Computed values

compound; symmetry; functional; average Bader volume of Hf [Å³]; average Bader volume of P [Å³]
Hf₂P; Pnnm, #58; r2SCAN; 16.7; 21.5